First-principles data

ordered Mg₀.₂Cd₀.₈Te₀.₂S₀.₈ (Imm2) was studied in DFT (r2SCAN), where its m_e* equals 0.17 m_0.
Ag2HgSiSTe3 (Cm) was studied in DFT-PBEsol, where its m_e* equals 0.09 m_0.
ordered SnS₀.₅Se₁.₅ (P1̄) was studied in DFT (r2SCAN) (remark: doubtful), where its m_e* equals 0.35 m_0.
Al₄B₂N₄AsP (Cm) was studied in SCAN, where its m_e* equals 0.32 m_0.
Mg₂Nb₂O₇ (C2/m) was studied in HISS+SOC, where its m_e* equals 2.02 m_0.
CsAuSe₂O₈ (P1̄) was studied in r2SCAN+D3(BJ)-ATM (remark: doubtful), where its m_e* equals 3.76 m_0.
Within DFT (r2SCAN), Al2CO (P-4m2) is found to have a m_e* of 0.28 m_0.
Within DFT (r2SCAN), BaMgAg₂V₂O₈ (P3̄) is found to have a m_e* of 3.47 m_0.
Within DFT (LDA), RbKNaSb (P63mc) is found to have a m_e* of 0.12 m_0.
Within DFT (r2SCAN), LaAuS₃ (P2₁/m) is found to have a m_e* of 0.58 m_0.
TiPt2S6 (C2/m) was studied in r2SCAN+D3(BJ) (remark: doubtful), where its m_e* equals 0.52 m_0.
Within DFT (r2SCAN), ordered Mg₀.₅Cd₀.₅Se₀.₅Te₀.₅ (Cc) is found to have a m_e* of 0.16 m_0.
Within optB88-vdW, SrTiN₂ (I4̄2d) is found to have a m_e* of 1.39 m_0.
LaPbSbO6 (P312) was studied in DFT-PBEsol, where its m_e* equals 0.49 m_0.
Within DFT (r2SCAN), Pb2MgSnTe4 (P4mm) (remark: doubtful) is found to have a m_e* of 0.31 m_0.
Within vdW-DF3-opt2, BaPdS₂O₆ (C2/c) (remark: doubtful) is found to have a m_e* of 2.81 m_0.
Within DFT (r2SCAN), Ag3AuC4N4S4 (Pm) is found to have a m_e* of 0.77 m_0.
CsRbTe (F-43m) was studied in DFT (LDA), where its m_e* equals 0.29 m_0.
BaSn₂S₃ (P3̄m1) was studied in DFT (r2SCAN), where its m_e* equals 0.26 m_0.
Within TASK, LiPbCl₃ (Pm) is found to have a m_e* of 1.00 m_0.
ordered Sr₀.₇₅Ca₀.₂₅S (Pm3̄m) was studied in DFT-PBEsol, where its m_e* equals 0.40 m_0.
ordered K₀.₅Li₀.₅NbO₃ (R3) was studied in AM05 (remark: doubtful), where its m_e* equals 0.84 m_0.
BaLi2SiTe3Se (Cm) was studied in DFT (r2SCAN), where its m_e* equals 0.37 m_0.
CaAl₂Si₂O₈ (P3̄) was studied in DFT-PBEsol, where its m_e* equals 0.46 m_0.